{"compound": "VCu", "space_group": "P4/mmm, No. 123", "system": "on the lattice of VPt", "method": "r2SCAN", "mean distance to the closest neighbouring atom [Å]": 2.683, "average distance from the Cu site to its 12 nearest neighbors [Å]": 2.706}
{"compound": "KYS2", "space_group": "R-3m, No. 166", "system": "+2% biaxial strain in the (11-20) plane, other dimensions held", "method": "r2SCAN", "mean distance to the closest neighbouring atom [Å]": 2.896, "minimum first-shell distance around K [Å]": 3.245, "maximum first-shell bond length around potassium [Å]": 3.275}